First-principles data

We ran vdW-DF2 on a (010) film of Ag3MnF7 (approximately 11 Å thick, indexed in the unit cell of the ordered structure) and found that its electron affinity is 5.53 eV.
When Va_C^{0} (next to 2 Si and 2 Ti) in tetragonal TiSiC2 (P-4m2) (32-atom host supercell) is calculated with DFT (r2SCAN) (remark: doubtful), the net spin moment of the cell is 0.222 μB and the largest spin moment on one atom is 0.056 μB.